| formula | case | method | remark | result |
|---|---|---|---|---|
| the aqueous cleavage of the Si-Si bond of SiH2(OH)-SiH2CH3 (a cluster model of carbon-doped silicon) by HF2⁻ | 3 further explicit waters, etchant at 1 mol/L, associative path | PBE0-D3(BJ)/SMD//B3LYP-D4 | this method missed its lab check; the change with temperature is unreliable | log10 of the Eyring rate constant per bond (s⁻¹) at 80 °C and 1 M etchant -2.4 |
| aqueous cleavage of the Sn-O bond of Sn(OH)3-OZn(OH)(H2O)2 (a cluster model of an oxide of In, Ga, Zn or Sn, such as IGZO or ITO) by H3PO4 | 3 further explicit waters, etchant at 1 mol/L, a path on which the metal first binds the new group | r2SCAN-D4/SMD//B3LYP-D4 | this method missed its lab check; the change with temperature is unreliable; the metal has fewer neighbors than in many solids, so may react far more easily than its film; the metal may hold too few waters; ωB97M-V's barriers on metals are below measured ones; forms with a further bridge, which can be much lower, were left out | log10 of the Eyring rate constant per bond (s⁻¹) at 80 °C and 1 M etchant 3.7; log10 of the Eyring rate constant per bond (s⁻¹) at 160 °C and 1 M etchant 5.1 |
| wet-etch step in which aqueous HF2⁻ breaks the Ge-Si bond of the SiGe cluster model Ge(SiH3)(OH)2-SiH3 | 1 further explicit water, etchant at 1 mol/L, associative path | ωB97M-V/C-PCM//B3LYP-D4 | this method missed its lab check; the change with temperature is unreliable; rough, as its top isn't a saddle; with so few waters the separated reactants lie too high, so the etchant seems too reactive; ωB97M-V's barriers for Ge and SiGe are far above those from measured etch rates | log10 of the Eyring rate constant per bond (s⁻¹) at 80 °C and 1 M etchant -7.0 |
| the aqueous cleavage of the Si-N bond of Si(CH3)(NH2)2-NHSiH3 (a cluster model of SiCN) by H3PO4 | 3 further explicit waters, etchant at 1 mol/L, associative path | ωB97M-V/C-PCM//B3LYP-D4 | this method missed its lab check; the change with temperature is unreliable; probably overstates the barrier, as another protonated group would leave first; ωB97M-V's Si-N barriers are far below those from measured etch rates | log10 of the Eyring rate constant per bond (s⁻¹) at 80 °C and 1 M etchant 1.7; log10 of the Eyring rate constant per bond (s⁻¹) at 160 °C and 1 M etchant 3.5 |
| Si-O bond breaking (Ti silicate cluster: Si(OH)3-OTi(OH)3, attacking species: H2O, solvent: water) | 3 further explicit waters, in pure water, associative path | PBE0-D3(BJ)/SMD//B3LYP-D4 | this method missed its lab check; the change with temperature is unreliable; the metal has fewer neighbors than in many solids, so may react far more easily than its film; the metal may hold too few waters; forms with a further bridge, which can be much lower, were left out | log10 of the pseudo-first-order Eyring rate constant per bond in s⁻¹ at 80 °C in pure water 0.6; log10 of the pseudo-first-order Eyring rate constant per bond in s⁻¹ at 160 °C in pure water 1.1 |
| Si–O bond-breaking reaction of H3PO4 with the aluminum silicate cluster Si(OH)3-OAl(OH)2(H2O) in water | 3 further explicit waters, etchant at 1 mol/L, associative path | PBE0-D3(BJ)/SMD//B3LYP-D4 | this method missed its lab check; the change with temperature is unreliable; the metal has fewer neighbors than in many solids, so may react far more easily than its film; the metal may hold too few waters; forms with a further bridge, which can be much lower, were left out | log10 of the Eyring rate constant per bond (s⁻¹) at 80 °C and 1 M etchant 3.9; log10 of the Eyring rate constant per bond (s⁻¹) at 160 °C and 1 M etchant 4.6 |
| aq. H2O2 oxidation of Si(GeH3)3-GeH3 (Si-Ge bond, SiGe cluster model) | 3 further explicit waters, etchant at 1 mol/L, multistep oxidation | r2SCAN-D4/SMD//B3LYP-D4 | this method missed its lab check; the change with temperature is unreliable; ωB97M-V's barriers for Ge and SiGe are far above those from measured etch rates | log10 of the Eyring rate constant per bond (s⁻¹) at 80 °C and 1 M etchant -3.7 |
| Si(NH2)3-NHSiH3 + H3PO4 reaction in water (Si–N bond breaking, silicon nitride cluster model) | 3 further explicit waters, etchant at 1 mol/L, associative path | DLPNO-CCSD(T)/CBS//B3LYP-D4 plus ωB97M-V/SMD solvation | this method missed its lab check; the change with temperature is unreliable; probably overstates the barrier, as another protonated group would leave first; ωB97M-V's Si-N barriers are far below those from measured etch rates | log10 of the Eyring rate constant per bond (s⁻¹) at 80 °C and 1 M etchant 3.4; log10 of the Eyring rate constant per bond (s⁻¹) at 160 °C and 1 M etchant 5.0 |
| the aqueous cleavage of the Si-Si bond of Si(SiH3)3-SiH3 (a cluster model of silicon) by F⁻ | 3 further explicit waters, etchant at 1 mol/L, direct path with no adduct | LC-ωPBE-D3(BJ)/SMD//B3LYP-D4 | this method missed its lab check; the change with temperature is unreliable | log10 of the Eyring rate constant per bond (s⁻¹) at 80 °C and 1 M etchant -11.3 |
| the aqueous cleavage of the Al-O bond of Al(OH)2(H2O)-OSi(OH)3 (a cluster model of a silicate of Al) by HCl | 3 further explicit waters, etchant at 1 mol/L, its parts already together, a path on which the metal first binds the new group | ωB97M-V/C-PCM//B3LYP-D4 | this method missed its lab check; the change with temperature is unreliable; the metal has fewer neighbors than in many solids, so may react far more easily than its film; the metal may hold too few waters; ωB97M-V's barriers on metals are below measured ones; forms with a further bridge, which can be much lower, were left out | log10(k_Eyring/s⁻¹) per bond at 80 °C with 1 mol/L pre-associated etchant 6.6 |
| the aqueous cleavage of the Si-O bond of Si(OSiH3)2(OCH3)-OSiH3 (a cluster model of SiO2) by F⁻ | 3 further explicit waters, etchant at 1 mol/L, associative path | ωB97M-V/C-PCM//B3LYP-D4 | this method missed its lab check; the change with temperature is unreliable | log10 of the Eyring rate constant per bond (s⁻¹) at 80 °C and 1 M etchant -1.0 |
| cleavage of the Si–H bond in the silicon cluster model SiH(SiH3)2–H by NH3 in aqueous solution | 3 further explicit waters, etchant at 1 mol/L, direct path with no adduct | r2SCAN-D4/SMD//B3LYP-D4 | this method missed its lab check; the change with temperature is unreliable; rough, as its top isn't a saddle | log10 of the Eyring rate constant per bond (s⁻¹) at 80 °C and 1 M etchant -11.7 |